Calculated properties

Crystal  Symmetry  System  Method  Remark  Result
4H-SiC  P63mc  B on C's site next to O on C's site, 4H polytype, charge 0, spin 1/2, on the hexagonal site of C and the quasi-cubic site of C, about Cs symmetry, nucleus: O with 3 Si at 1.81 to 1.88 Å, part of the defect, 2.63 Å from the atom with the most spin  PBEsol on HSE06 geometries  -  isotropic ¹⁷O hyperfine constant A$_{iso}$ -170 MHz; ¹⁷O anisotropic hfi parameter (A∥ − a)/2 -8.76 MHz; ¹⁷O nuclear quadrupole coupling e²Qq/h 5.62 MHz; net unpaired spin inside the atomic Voronoi polyhedron 0.101 electrons
breaking of the Ge-Si bond in a cluster model of SiGe, Ge(GeH$_{3}$)(SiH$_{3}$)(OH)-SiH$_{3}$, on reaction with HF in the aqueous phase  -  3 additional explicit water molecules, 1 M etchant, direct pathway without adduct formation  ωB97M-V/SMD//B3LYP-D4  this method missed its lab check; ωB97M-V's barriers for Ge and SiGe are far above those from measured etch rates  Gibbs free energy of activation ΔG‡ at 25 °C for the greatest climb from the reactants or any previously reached minimum 154.1 kJ/mol; log10 of the reaction rate per bond in 1/s from the Eyring equation at 25 °C with 1 M etchant -14.2; decimal logarithm of the second-order Eyring rate coefficient per bond in dm³ mol⁻¹ s⁻¹ at 25 °C and infinite dilution -14.2